| Compound | Space group | Case | Functional | Isotropic HFCC for ¹³C [MHz] | Anisotropic ¹³C HFC A_aniso (A∥ = A_iso + 2A_aniso) [MHz] | Voronoi spin population of the atom [electrons] |
|---|---|---|---|---|---|---|
| C | Fd-3m | Al on C's site next to a vacancy of C, charge -2, spin 1/2, about C2h symmetry, nucleus: C with 3 C at 1.50 to 1.52 Å and 1 Al at 2.02 Å, with the most spin, mean of 4 alike | DD-PBE0 on HSE06 geometries | 75.1 | 20.5 | 0.179 |